1. adsorbate-free Ru(0001), surface Ru atom (bonded to H and 9 Ru; level with the adsorbate-free surface's top heavy atom; one of 3 alike) beside adsorbed atomic H, coverage 0.99 per nm²: PBEsol ΔSCF on r²SCAN+rVV10 geometries Ru 3d5/2 binding energy (referenced to the Fermi level, calibrated to one measured line) 279.69 eV, Ru 3d5/2 relative binding energy (substrate line set to zero) -0.30 eV